(100) calcium carbonate-IIIb surface, 8.7 Å film
functional: LDA
electron affinity: 1.32 eV

Hf3TiS5Se3 (#8), freestanding sheet, 1 layer
functional: HSEsol
remark: doubtful
electron affinity: 5.25 eV